| Crystal | Space group | Method | Result |
|---|---|---|---|
| magnesium palladium silicide Mg2PdSi | P63/mmc | r²SCAN | first-neighbor distance r(Pd–Si) 2.47 Å; minimum Mg–Mg interatomic distance 2.82 Å |
| Ni2Ga intermetallic | P63/mmc | r²SCAN | C_abs/V of a small sphere in water (400–700 nm) 25 μm²/μm³; C_abs/V of a small sphere in water (700–1350 nm) 4.9 μm²/μm³ |